1. ScPt2Zn (space group I-4m2): r2SCAN cell length a 3.832 Å, c-axis lattice parameter 8.589 Å, ρ 13.18 g/cm³, mean nearest-neighbor separation 2.710 Å, closest atom–atom distance 2.710 Å
2. Rb2HOBr (100) surface (space group P21/m), 13.1 Å thick film: HSE06 calculated E_g^dir 4.547 eV
3. RuCo2AlC (space group P4/mmm), neutral missing C atom (V_C), supercell of 30 atoms: PBEsol mean radial displacement of the defect's first coordination shell (positive outward) -0.062 Å, largest displacement magnitude among host-lattice atoms 0.138 Å
4. CoAgCu5 (space group R3m): MACE-MPA-0 (machine-learned potential) Voigt–Reuss–Hill shear modulus 45.87 GPa, Young's modulus (Voigt–Reuss–Hill average) 122.8 GPa, elastic constant C11 216.3 GPa, elastic constant C12 104.4 GPa, elastic constant C13 73.19 GPa, elastic constant C33 210.9 GPa
5. Pb5GeSe6 (space group P-62m): PET-OMat-S (machine-learned potential) ΔH_f -0.41 eV atom⁻¹
6. PbO2 (space group Pnma), substitutional Cd on the Pb site (Cd_Pb), doped with 25% cadmium: r²SCAN+rVV10 density of states within about 0.4 eV of the Fermi energy 0.771 states/eV per atom
7. Hf3NbAl2C2 (space group P3m1): MACE-MPA-0 (machine-learned potential) Voigt–Reuss–Hill shear modulus 92.09 GPa, Young's modulus (Voigt–Reuss–Hill average) 228.7 GPa, elastic constant C11 269.6 GPa, elastic constant C12 87.08 GPa, elastic constant C13 89.79 GPa, elastic constant C33 257.2 GPa
8. CaNb2Ir2 (space group I4/mmm): mBEEF density of states within about 0.4 eV of the Fermi energy 0.496 states/eV per atom
9. Ru3PtCu2Al2 (space group Fmmm): WC calculated E_gap 0.00 eV
10. Y5Te (110) surface (space group P4/mmm), 13.4 Å thick film: r2SCAN surface energy γ 0.88 J m-2
11. CrCo5 (010) surface (space group Cm), 6.2 Å thick film: r2SCAN (remark: doubtful: the cells may be in different spin or electronic states, so their differences needn't come from the stated change) spin polarisation of the electronic states near the Fermi level -39.93 %, largest single-site spin moment (m_max) 3.647 μB
12. Y2ZnO4 (space group C2/m), substitutional Ti on the Y site (Ti_Y) (site 2 of 2), site fraction 1/8: RS-DDH calculated max. energy gap near E_F 2.280 eV, calculated HOMO-LUMO gap 1.970 eV, net magnetic moment of the simulation cell (spin only) 1 μB, largest single-site spin moment (m_max) 0.071 μB
13. Sr3VSi2O8 (space group P-3m1), neutral missing Sr atom (Va_Sr) (6-fold site), supercell of 42 atoms: PBEsol calculated max. energy gap near E_F 2.341 eV, calculated HOMO-LUMO gap 0.000 eV
14. BaPdO3 (space group P63mc): r²SCAN+rVV10 cell volume per atom 14.8 Å3/atom
15. Ca2AgCu2 (010) surface (space group C2/c), 5.6 Å thick film: r²SCAN+D3(BJ) surface energy γ 1.04 J m-2
16. ZnIr2Se4 (space group I41/amd), substitutional P on the Se site (P_Se), site fraction 1/16: r2SCAN cell length a 7.403 Å, c-axis lattice parameter 10.49 Å, average bond length at the dopant site (4 nearest neighbors) 2.359 Å, change in average atomic volume -0.923 %
17. FeSN (space group Pmn21): MACE-MPA-0 (machine-learned potential) θ_D from elastic constants 566.6 K
18. WSeTe (space group Pmmn), sheet, 2 layers: rVV10 cleaving energy 0.47 J m-2
19. Ba2AuCu (110) surface (space group Fm-3m), 8.2 Å thick film: HSE06 (remark: doubtful) density of states within about 0.2 eV of the Fermi energy 0.739 states/eV per atom
20. MgYNiCu (space group F-43m), substitutional In on the Mg site (In_Mg), site fraction 1/8: r2SCAN cell length a 6.531 Å, average bond length at the dopant site (8 nearest neighbors) 2.835 Å, change in average atomic volume 0.140 %
21. Mg3IrAu2 (space group P4/mmm), (110) surface, 4.4 Å film: HSE03 electron work function 3.63 eV
22. V2PdAgS4 (space group P-3m1), neutral V-on-Ag antisite, 32-atom cell, from the pure elements: r2SCAN (remark: doubtful) E_form 0.80 eV
23. BaMg2PtAu (space group I4mm): r2SCAN ΔH_f -0.74 eV atom⁻¹
24. TaSn2Pt2Se10 (space group P-3m1): r2SCAN density of states within about 0.4 eV of the Fermi energy 0.196 states/eV per atom